DFT results

alpha-gallium germanium telluride, missing gallium atom (v_Ga) by r2SCAN+rVV10 with HSE06 band edges (remark: further charges may be stable) => number of unpaired electrons (q = -1) 0.00, number of unpaired electrons (q = -2) 1, number of unpaired electrons (q = -3) 0.00
BaMo6S8(11-20) slab [R-3, rhombohedral], top layer S, then MoS by r2SCAN => E_vac − EF 5.15 eV
Np [Pnma], (100) surface, ending in Np over Np by r2SCAN => mean specific surface energy 2.53 J/m², mean tensile surface stress averaged over in-plane directions 3.4 N/m
zircon-type scandium phosphate [I41/amd, tetragonal], sulfur substitutional on oxygen (S_O) by HSE06 => (4+/2+) CTL above the VBM 0.53 eV, (4+/2+) CTL below the CBM 6.17 eV, (2+/0) CTL above the VBM 1.72 eV, (2+/0) CTL below the CBM 4.97 eV